With DFT-HSE06, we obtain for lanthanum zinc germanide (La2Zn3Ge) (Pmm2) a density of states within about 0.2 eV of the Fermi energy of 0.685 states/eV per atom. Calculations on intermetallic TaPd2 (Immm) (-1.5% uniaxial strain parallel to [001]) with r2SCAN+SOC yield a density of states within about 0.2 eV of the Fermi energy of 0.561 states/eV per atom, a mean carrier speed at the Fermi energy of 5.303 10⁵ m/s, a strain energy per atom of 2.727 meV per atom and a uniaxial stress (+ tensile, − compressive) of -3.903 GPa. With rev-vdW-DF2, we obtain for intermetallic Rh3Cu2In (P4/mmm) a density of states within about 0.2 eV of the Fermi energy of 1.198 states/eV per atom, a spin polarization near E_F of -23.92 % and a maximum atom-resolved spin moment of 0.640 μB. Calculations on ZrRhPtPd (Pmmm) with HSEsol+SOC yield a density of states within about 0.2 eV of the Fermi energy of 0.584 states/eV per atom and a mean carrier speed at the Fermi energy of 4.107 10⁵ m/s. With LAK, we obtain for rubidium lithium zinc fluoride (RbLiZnF6) (P312) (remark: doubtful: the average over energy may be far from the value at the Fermi level itself, and can even change the other way) a density of states within about 0.2 eV of the Fermi energy of 1.130 states/eV per atom. With DFT-r2SCAN, we obtain for Y2TiNbGe2 (P-4m2) (on the lattice of Sc2TiNbGe2) (remark: doubtful: two programs disagree under PBEsol) a density of states within about 0.2 eV of the Fermi energy of 0.591 states/eV per atom. With DFT-r2SCAN, we obtain for Zr3Ir2In3 (P-62m) a density of states within about 0.2 eV of the Fermi energy of 0.321 states/eV per atom. With DFT-HSE06, we obtain for intermetallic SrNiCu2 (R3m) a density of states within about 0.2 eV of the Fermi energy of 0.340 states/eV per atom and a mean carrier speed at the Fermi energy of 7.153 10⁵ m/s.